Calculated properties

Task: estimate the PBEsol ΔSCF on r2SCAN+rVV10 geometries result for an O atom (bonded to H and C) of intact adsorbed phenol on bare Si(100), with buckled dimers (p(2×2)) (coverage 0.85 per nm²) (remark: not checked against measurements).
Answer: core-level O 1s binding-energy shift (relative to O bonded to H and C in gaseous phenol) -1.08 eV

Task: estimate the LAK on r2SCAN geometries result for an O atom (bonded to 1 Ga and 3 Zn; 3.51 Å from the defect) at interstitial H (charge -1; as a hydroxyl; nearest metals Ga at 2.4 Å, Zn at 2.6 Å, Zn at 2.7 Å, Zn at 2.8 Å and Zn at 2.8 Å) in amorphous Ga-Zn oxide (Ga:Zn = 1:5) (remark: such values missed their lab check; a learned potential made the glass; metals trap two of the electrons, and in HSE06 such forms are almost never as stable as charge +1; includes a lasting rearrangement of the glass; the sign means little, as η is near 1).
Answer: ¹⁷O quadrupolar coupling constant C_Q -2.53 MHz

Q: What does PBEsol on HSE06 geometries give for substitutional mercury on the silicon site in α-quartz silica (P3221, no. 154) (charge -1, spin 1/2, about C2 symmetry, nucleus: O with 1 Si at 1.58 Å and 1 Hg at 2.20 Å, 2.2 Å from the atom with the most spin, mean of 2 alike) (remark: the sign means little, as η is near 1)?
A: The CQ(¹⁷O) is -4.87 MHz.

Q: What does DFT-r2SCAN give for a freestanding [0001]-oriented nanowire, 0.44 nm in diameter, of Pt2Al3 (P-3m1, no. 164) (Al3Pt2 per period, 5 atoms in total) (remark: not checked against measurements)?
A: The formation energy per atom relative to the parent bulk crystal at 0 K is 1.587 eV/atom and the energy relative to bulk, normalised to the nominal surface area (T = 0 K) is 1.76 J m-2.

Task: estimate the r2SCAN ΔSCF result for a complex of the oxygen vacancy and substitutional aluminum on the lanthanum site in A-lanthanum oxide (charge +2, on the O site with 6 La at 2.73 Å and the O site with 4 La at 2.37 to 2.45 Å, atom: O with 1 Al at 1.81 Å and 3 La at 2.38 to 2.43 Å, 1.8 Å from the defect) (remark: such values missed their lab check).
Answer: O 1s core-level shift relative to the same site in the perfect crystal 0.84 eV, ΔEB(O 1s) relative to the perfect-crystal O site average 0.97 eV, initial-state O 1s binding-energy shift with respect to the corresponding site in the pristine crystal 0.43 eV and screening contribution to the O 1s binding-energy shift with respect to the corresponding site in the pristine crystal 0.41 eV

Q: What does optB86b-vdW on r2SCAN geometries give for vacancy-mediated migration of yttrium in rhodium (Fm-3m, no. 225) (substitutional on the Rh site, paired with V_Rh) (remark: the same calculation in r2SCAN missed its lab check on differences between solutes)?
A: The Q with thermal equilibrium vacancies is 3.34 eV and the Q at fixed vacancy concentration is 1.30 eV.

Task: estimate the PBEsol + Landauer transport result for Ni in fcc Al (at the Σ3 (111)[1-10] coherent twin STGB) (occupying Al lattice sites, 7.24 solutes per nm²) (remark: the same calculation in r2SCAN missed its lab check on pure metals' clean boundaries; the solute hardly binds there; the solute's site lies off the boundary plane; may not be converged).
Answer: impurity-induced excess boundary resistance (resistance × area) 0.312 fΩ m², area-normalized resistance 0.444 fΩ m², average electron reflection coefficient 39.5 % and G/A (Landauer) 0.8894 ×10¹⁵ S/m²

Q: What does DFT-PBEsol give for the band of the Ga-O stretch of O bonded to Ga and Si (one mode per cell) at the reacting site after the step O-SiH2(NEt2)* + H2O → O-SiH2(OH)* + HNEt2 (earlier: SiH2(NEt2)2 binds at O-H and loses NEt2 as HNEt2) on OH-terminated amorphous InGaZnO4 (6.9 OH nm⁻²) (supercell cross-section 1.2 nm²) (remark: not checked against measurements; one small patch, and a learned potential made the glass; the product may have lower forms; rough, from few k-points)?
A: The per-cell infrared absorption intensity summed over x and y in the surface plane is 86 km/mol.

Task: estimate the DFT-r2SCAN result for Ni-on-In substitution at the P-core perfect 60° dislocation of indium phosphide (F-43m, no. 216) (Burgers vector 1/2⟨110⟩, line along ⟨110⟩, glide plane (111), core structure: glide set, with a 5/7 ring and a single period, one defect per 16.7 Å of line) (remark: this method missed its lab check in Si).
Answer: segregation energy to the dislocation for charge state 0, sign chosen so that positive means attraction 0.86 eV

Q: What does r2SCAN+rVV10 give for (111)-oriented bixbyite-phase In2O3 with HCl adsorbed on its previously bare surface at an areal density of 6.8 nm⁻² (1.78 nm^2 surface supercell) (remark: a rebuilt layer, which a real surface needn't reach)?
A: The mean H-O bond length for added H bonded to 1 O is 0.981 Å.

Q: What does r2SCAN with semicore states give for an O atom (bonded to 1 In and 2 Ga at 1.82 to 2.30 Å) in amorphous mixed oxide of indium, gallium and zinc in the atomic proportions 3:1:1 (no defects, quench #6) (remark: such values missed their lab check; a learned potential made the glass)?
A: The ¹⁷O quadrupolar coupling constant C_Q is 5.23 MHz.

Q: What does ωB97M-V/C-PCM//B3LYP-D4 give for the aqueous cleavage of the Ge-Ge bond of GeH3-GeH3 (a cluster model of germanium) by water (helped by H3PO4) (3 further explicit waters, etchant at 1 mol/L, an alternative to the lowest path found, direct path with no adduct) (remark: this method missed its lab check; ωB97M-V's barriers for Ge and SiGe are far above those from measured etch rates)?
A: The Δ‡G at 25 °C (greatest increase from the reactants or any preceding local minimum) is 196.5 kJ mol⁻¹.

Q: What does LDA on r2SCAN+rVV10 geometries give for a shorted MFM stack of RhAl(110)/o-Hf0.5Zr0.5O2(001) (Pca21)/RhAl(110) (ferroelectric: ordered alloy, 8 cation layers, single domain, electrodes: CsCl-type RhAl strained to the ferroelectric, interfaces: abrupt, polarization reference: cubic fluorite) (remark: the same calculation in HSE06 missed its lab check)?
A: The electron Schottky barrier height with polarization pointing toward the interface is 1.86 eV.

Task: estimate the B3LYP-D4/C-PCM result for the intermediate in the aqueous cleavage of the Ge-O bond of Ge(OH)3-OSiH3 (a cluster model of SiGe's oxide) by F⁻ (no further explicit waters, etchant at 1 mol/L, associative path; at this point: adduct).
Answer: Ge–O_LG distance (LG: leaving group) 1.852 Å, new Ge–F bond length 1.912 Å and ∠(new bond, bond to LG) 179 °

Q: What does r2SCAN+rVV10 give for the reaction CoCp(CO)2 → Co(C5H5)(CO)* + CO (neutral ligand's displacement) on hydroxylated monoclinic HfO2(-111) with 2.3×10¹⁴ cm⁻² terminal and 2.3×10¹⁴ cm⁻² bridging OH groups (periodic surface cell, 1.31 nm²) (remark: its electronic state is in doubt)?
A: The zero-point vibrational contribution to the activation energy out of the adsorbed precursor state is -0.10 eV and the zero-point correction to ETS, with the separated reactants as the zero of energy is -0.05 eV.

Q: What does DD-PBE0 on HSE06 geometries give for a complex of substitutional boron on the magnesium site and substitutional aluminum on the magnesium site in rocksalt magnesium oxide (charge +1, spin 1/2, about Cs symmetry, nucleus: O with 5 Mg at 1.96 to 2.05 Å, 2.76 Å from the atom with the most spin)?
A: The ¹⁷O Fermi contact term is -40.7 MHz, the uniaxial hyperfine constant b of the oxygen-17 nucleus (A∥ = a + 2b) is -4.65 MHz, the CQ(¹⁷O) is 1.63 MHz and the net spin within the atom's Voronoi cell is 0.041 electrons.